DFT results

Hf4PbGeAs6 in No. 121 was studied in r²SCAN, where its crystal density equals 10.11 g cm⁻³, its mean nearest-neighbor separation equals 2.755 angstrom, its length of lattice vector a equals 5.380 angstrom, its unit cell dimension c equals 16.39 angstrom, its mean separation ⟨d⟩ between germanium and its 8 closest neighbors equals 2.804 angstrom and its mean separation ⟨d⟩ between lead and its 8 closest neighbors equals 2.853 angstrom.

FrInS2 in No. 15 was studied in r2SCAN+D3(BJ), where its average ε∞ equals 3.776 and its n∞ (orientational average) equals 1.943.